compound  case  method  volume per cation [Å³]  ratio of lattice constants c/a  average internal parameter u
Al0.75Sc0.25N (wurtzite), B content 8.33% of cation sites  cell and ions relaxed to zero stress, single Al32Sc12B4N48 SQS cell  r²SCAN+rVV10  22.06  1.546  0.3853